Calculated properties

4H-SiC [P63mc], F on C's site next to interstitial F, 4H polytype, charge +1, spin 1/2, on the quasi-cubic site of C, about C1 symmetry / DD-PBE0 on HSE06 geometries (remark: probably depends on the cell's size) / total spin population on the C atoms 0.21 electrons / total spin population on the F atoms 0.06 electrons / total spin population on the Si atoms 0.73 electrons